formula & space group & case & functional & remark & result & experiment \\
\hline
PMCA Cu₂ZnSnS₄ & - & - & AM05 & - & density of electronic states g(E) within roughly 0.2 eV on either side of the Fermi level 0.079 states/eV per atom; E − E(I4̄) 5.47 meV atom⁻¹ & - \\
Rb₂TeBr₅Cl & I4, #79 & - & DFT-PBEsol & - & average ε∞ 4.064; n∞ (orientational average) 2.016; birefringence n∥ − n⊥ relative to the optic axis -0.079 & - \\
PbO (lead oxide) & Imm2, #44 & - & DFT-r2SCAN & - & first-shell Pb bond distance (max.) 2.655 Å & - \\
Ba4SiGeS4Se4 & Pm & -0.75% uniaxial strain along [010] & DFT-r2SCAN & - & frequency of the lowest Γ-point optical mode (negative values denote imaginary frequencies) 49.64 cm⁻¹; average ε∞ 4.829; n∞ (orientational average) 2.197 & - \\
intermetallic PdAuAgIn & I4̄m2, #119 & - & optPBE-vdW & - & density of electronic states g(E) within roughly 0.2 eV on either side of the Fermi level 0.389 states/eV per atom; ⟨vF⟩ 9.381 10⁵ m/s & - \\
SnSb₂Te₄ & R3̄m, #166 & - & rVV10 & doubtful: the gap is so narrow that the bands may be crossed or inverted & calculated energy band gap 0.11 eV & - \\
intermetallic OsGa₃ & P4₂/mnm, #136 & 9 GPa & GLLB-SC & - & calculated minimum direct band gap 1.381 eV & - \\
Sn₄Se₃Te & R3̄m, #166 & - & DFT-HSE06 & - & volume 28.4 Å³/atom & - \\
LaPd₂SbAs & Cmcm, #63 & - & DFT-HSE06 & - & density of electronic states g(E) within roughly 0.2 eV on either side of the Fermi level 0.248 states/eV per atom & - \\
ScPS2Se2 & C2 & - & DFT (LDA) & without LO-TO splitting & highest-frequency Γ mode without LO–TO splitting 561 cm⁻¹ & - \\
zinc-blende MgSe & F-43m & +2.25% biaxial strain in the (111) plane & QSGW & - & calculated energy band gap 4.69 eV & unstrained MgSe (zincblende, F-43m): band gap 4.0 eV \\
Hf₄SiC₂P & P6̄m2, #187 & - & DFT-r2SCAN & - & volume 15.3 Å³/atom & - \\
ZrMoSe₂Te₂ & P3m1, #156 & - & DFT (LDA) & - & density of electronic states g(E) within roughly 0.2 eV on either side of the Fermi level 0.365 states/eV per atom & - \\
SnWO₅ (tin tungsten oxide) & Cm, #8 & - & PET-OMat-S (machine-learned potential) & doubtful & frequency of the lowest Γ-point optical mode (negative values denote imaginary frequencies) 36.21 cm⁻¹ & - \\
RbIr₂As₂ (rubidium iridium arsenide) & I4/mmm, #139 & - & DFT-PBEsol & without LO-TO splitting & highest-frequency Γ mode without LO–TO splitting 260 cm⁻¹ & - \\
Ba₂ZnH₆ (barium zinc hydride) & P3̄m1, #164 & ε_biax = +2.4% in the (0001) plane & DFT-r2SCAN & - & frequency of the lowest Γ-point optical mode (negative values denote imaginary frequencies) 95.58 cm⁻¹; average ε∞ 5.166; n∞ (orientational average) 2.273 & - \\
HfNiP & P63/mmc & - & DFT-PBEsol & - & density of electronic states g(E) within roughly 0.2 eV on either side of the Fermi level 0.530 states/eV per atom; direction-averaged Drude plasma frequency 4.318 eV; ħω_p,ab 4.056 eV; intraband plasma frequency ωp (E ∥ c) 4.799 eV; direction-averaged ρλ 11.76 10⁻¹⁶ Ω m²; in-plane ρ0 × λ (⊥ c) 12.72 10⁻¹⁶ Ω m² & - \\
HgMg₃Se₄ (mercury magnesium selenide) & P4̄3m, #215 & - & optB86b-vdW & - & volume 27.2 Å³/atom & - \\
Pb₅Se₇ (lead selenide) & C2/m, #12 & - & SevenNet-l3i5 (machine-learned potential) & without LO-TO splitting & highest-frequency Γ mode without LO–TO splitting 143 cm⁻¹ & - \\
YIn₆GaN₈ (yttrium indium gallium nitride) & P3m1, #156 & - & PET-OMAD-S (machine-learned potential) & - & frequency of the lowest Γ-point optical mode (negative values denote imaginary frequencies) 25.82 cm⁻¹; average lattice thermal conductivity at 300 K 31.37 W/mK; lattice thermal conductivity perpendicular to the c axis at 300 K 38.48 W/mK; κph ∥ c at 300 K 17.14 W/mK; lattice thermal conductivity (κxx + κyy + κzz)/3 at 300 K with one isotope per element 31.65 W/mK & - \\
WVSi2C4 & P3m1 & - & DFT-HSE06 & - & density of electronic states g(E) within roughly 0.2 eV on either side of the Fermi level 0.264 states/eV per atom & - \\
intermetallic Mg₅Ag & R32, #155 & - & MS0 & - & volume 20.6 Å³/atom & - \\
Zn₂STe & P3m1, #156 & uniaxial strain ε = +3% along [112̄0] & GW (G0W0@HSE06) & - & calculated energy band gap 1.67 eV & unstrained ZnS0.5Te0.5 (alloy): band gap 2.36 eV \\
LiLaNCl & R3m, #160 & - & PET-OMAD-S+D3(BJ) (machine-learned potential) & - & average lattice thermal conductivity at 300 K 2.286 W/mK; lattice thermal conductivity perpendicular to the c axis at 300 K 3.012 W/mK; κph ∥ c at 300 K 0.836 W/mK; lattice thermal conductivity (κxx + κyy + κzz)/3 at 300 K with one isotope per element 2.298 W/mK & - \\
Ag₆TeSe₆ & R3̄m, #166 & - & r²SCAN+SOC & - & volume 24.2 Å³/atom & - \\
In₃B₂NP₄ & R3m, #160 & - & PET-MAD-S 1.6 (machine-learned potential) & - & volume 17.6 Å³/atom & - \\
CsMg₄P₂As & P4/mmm, #123 & - & PET-MAD-S 1.6 (machine-learned potential) & - & elastic constant C44 10.77 GPa; ν (Hill average) 0.221; isotropic aggregate VP 4.468 km s⁻¹; transverse acoustic velocity vT in polycrystalline form 2.674 km s⁻¹; Debye temperature from elastic constants 297.6 K & - \\
Ti2CSi & Imm2 & - & HSE03 & doubtful: the cells may differ in a second way, such as a distortion that only some of them made, so their differences needn't come from the stated change & density of electronic states g(E) within roughly 0.2 eV on either side of the Fermi level 0.604 states/eV per atom; ⟨vF⟩ 2.594 10⁵ m/s & - \\
AcAg2BSe2S2 & C2 & - & DFT-HSE06 & - & E_form -0.92 eV per atom & - \\
VGe (vanadium germanide) & P2₁3, #198 & - & DFT-r2SCAN & - & volume 14.2 Å³/atom & - \\
Ti3Pt2PdCu2Al & Amm2 & - & DFT-PBEsol & - & E_form -0.64 eV per atom & - \\
Mg₂Hg₄Se₅S & Cm, #8 & ε_biax = -0.75% in the (100) plane & DFT-HSE06 & - & calculated energy band gap 1.16 eV & - \\